{"compound": "a-GaZnO (Ga:Zn = 1:5)", "system": "O atom (bonded to 2 Ga and 1 Zn; 2.99 Å from the defect) at an O vacancy (charge +2; the missing O was bonded to 2 Ga and 1 Zn; nearest metals Zn at 2.3 Å, Ga at 2.9 Å, Ga at 2.9 Å, Zn at 3.0 Å and Zn at 3.2 Å)", "method": "r²SCAN", "remark": "not checked against measurements; a learned potential made the glass; includes a lasting rearrangement of the glass; without the cell's charged background, about 0.2 eV higher per unit of positive charge; with the core hole its sign may differ", "ΔEB(O 1s, initial state) with respect to the pristine-film O average [eV]": 0.54, "initial-state O 1s core-level binding energy shift relative to the same atom in the defect-free structure [eV]": 0.22}
{"compound": "the gas-phase oxidative addition Mo(EtCp)2 + H2O → MoH(EtCp)2(OH)", "method": "PBE0-D3(BJ)//ωB97X-D3(BJ)", "remark": "the same calculation in ωB97M-V missed its lab check on activation energies", "ΔH‡ (298 K, triplet path, vs. separated reactants) [kJ/mol]": 137.6}
{"compound": "CH2CH2OH(ads) on CO-precovered Mo(110) with a CO areal density of 10.7 × 10^14 cm⁻²", "system": "1.12 nm² cell", "method": "rev-vdW-DF2", "remark": "this method missed its lab check on clean surfaces", "ΔE_form with CH4, H2O and H2 gases as the energy reference [eV]": 1.90, "shift in adsorption energy vs. the clean surface (positive if weaker) [eV]": 1.00}
{"compound": "MgO", "space_group": "Fm-3m", "system": "B on Mg's site next to Sc on Mg's site, charge -1, Cs symmetry, atom: the defect's B, with 1 O, 2 Mg and 1 Sc as neighbours", "method": "r²SCAN", "highest single-atom vibrational wavenumber with all other atoms frozen [cm⁻¹]": 828, "second-highest vibrational wavenumber from the single-atom partial Hessian (all other atoms frozen) [cm⁻¹]": 547, "lowest principal Einstein frequency of the atom with the rest of the lattice held fixed [cm⁻¹]": 473}
{"compound": "ordered Hf0.5Zr0.5O2", "space_group": "Pc", "system": "Sc replacing Hf complexed with F replacing O, polar orthorhombic phase, Hf and Zr in alternate (001) planes, charge -1, spin 1/2, on the O site with 2 Hf and 1 Zr at a mean 2.11 Å, about C1 symmetry", "method": "DD-PBE0 on HSE06 geometries", "combined contribution of all fluorine atoms to the net spin magnetisation [electrons]": 0.01, "combined contribution of all hafnium atoms to the net spin magnetisation [electrons]": 0.13, "combined contribution of all oxygen atoms to the net spin magnetisation [electrons]": 0.30, "combined contribution of all scandium atoms to the net spin magnetisation [electrons]": 0.00, "combined contribution of all zirconium atoms to the net spin magnetisation [electrons]": 0.56}
{"compound": "a-GaZnO (Ga:Zn = 1:2)", "system": "Ga atom (with a share of the trapped electrons; neighbours O at 1.86, 1.89 and 1.94 Å; nearest metal Ga at 2.47 Å; 3.79 Å from the defect) at interstitial H (charge -1; as a hydroxyl; nearest metals Zn at 2.4 Å, Zn at 2.5 Å, Ga at 2.6 Å, Zn at 2.7 Å and Ga at 3.2 Å)", "method": "r²SCAN", "remark": "not checked against measurements; a learned potential made the glass; the structure isn't a minimum in HSE06; metals trap two of the electrons, and in HSE06 such forms are almost never as stable as charge +1; includes a lasting rearrangement of the glass; without the cell's charged background, about 0.2 eV higher per unit of positive charge; with the core hole its sign may differ", "ΔEB(Ga 1s, initial state) with respect to the pristine-film Ga average [eV]": 0.45, "initial-state Ga 1s core-level binding energy shift relative to the same atom in the defect-free structure [eV]": 0.09}
{"compound": "amorphous SiO2 layer between (110)-oriented tungsten electrodes with an additional 1.8 oxygen atoms per square nanometre", "system": "O vacancy (1.7 Å into the amorphous SiO2 from the electrode's outer plane; nearest its centre are Si at 1.1 Å, O at 1.9 Å and W at 2.0 Å) in a stack", "method": "PBEsol on r2SCAN geometries", "remark": "atoms' shifts narrowly missed their lab check; one small model of the interface; the stack has a lower, rebuilt form", "defect-induced O 1s core-level binding-energy shift without final-state effects, for an individual atom 2.9 Å from the defect centre [eV]": 0.05, "mean initial-state W 4f core-level shift (CLS) in binding energy due to the defect for 2 atoms at 3.1 Å from its centre [eV]": 0.06, "defect-induced Si 2p core-level binding-energy shift without final-state effects, for an individual atom 3.2 Å from the defect centre [eV]": -0.09, "defect-induced Si 2p core-level binding-energy shift without final-state effects, for an individual atom 3.5 Å from the defect centre [eV]": 0.03, "defect-induced Si 2p core-level binding-energy shift without final-state effects, for an individual atom 3.6 Å from the defect centre [eV]": 0.03, "mean initial-state W 4f core-level shift (CLS) in binding energy due to the defect for 2 atoms at 3.8 Å from its centre [eV]": 0.06}
{"compound": "O vacancy near the amorphous HfO2/amorphous Al2O3 interface", "system": "0.9 Å into the amorphous Al2O3 from interface 1, at a site bonded to 2 Al + 1 Hf", "method": "HSE", "remark": "one site in one model", "total spin magnetisation in charge state +2 [Bohr magnetons]": 0.00, "shortest interatomic distance across the vacant site, Al-Hf, for charge state q = +2 [angstrom]": 4.19}
{"compound": "bixbyite In2O3", "space_group": "Ia-3", "system": "Mo on In's site next to interstitial F, charge 0, spin 1, on the In site with 6 O at a mean 2.19 Å, about C1 symmetry, nucleus: Mo with 6 O at 1.96 to 2.17 Å and 1 F at 2.07 Å, part of the defect and with the most spin", "method": "PBEsol on HSE06 geometries", "net spin within the atom's Voronoi cell [electrons]": 1.351}
{"compound": "alpha-quartz silicon dioxide", "space_group": "P3221", "system": "Zr replacing Si complexed with Zr replacing Si, net spin 0 μB at charge 0 and 1 μB at charge -1, in a metastable form at charge 0", "method": "r²SCAN", "remark": "the same atoms are lower as another defect; the pair isn't bound at some charges; from an extrapolated curve; such values missed their lab check", "Franck–Condon relaxation energy in charge state -1 after a vertical transition from charge state 0 [eV]": 1.91, "Huang–Rhys factor for lattice relaxation after the charge-state change 0 → -1, evaluated in charge state -1": 59}
{"compound": "InGaZnO4 (amorphous, quench rate = 3 K/ps)", "system": "O atom (bonded to 1 In, 1 Ga and 1 Zn; 2.12 Å from the defect) at an O vacancy (charge +2; the missing O was bonded to 1 Ga and 2 Zn; nearest metals Zn at 2.1 Å, Ga at 2.1 Å, Zn at 2.9 Å, In at 2.9 Å and Ga at 3.1 Å)", "method": "LAK on r2SCAN geometries", "remark": "such values missed their lab check; a learned potential made the glass; includes a lasting rearrangement of the glass", "oxygen-17 quadrupolar coupling C_Q [MHz]": 3.99}
{"compound": "3C-SiC", "space_group": "F-43m", "system": "Fe on C's site, charge +2, 2 unpaired electrons, Fe relaxed off the site, like an interstitial beside a vacancy", "method": "r2SCAN + T-matrix", "remark": "not checked against measurements; the defect's scattering is probably a little low; a charged defect's resonance can depend on the cell's size; leaves out scattering by the defect's spin or reorientation", "lowest resonance frequency of phonon scattering from scattering phase shifts, sharp and broad resonances alike [THz]": 4.0}